DFT results

Compound, Space group, Functional, ΔH_f [eV/atom]
WReS2Te2, P-6m2, PBE+D3(BJ), -0.19
B4SbAs2P, P-42m, DFT-PBEsol, 0.04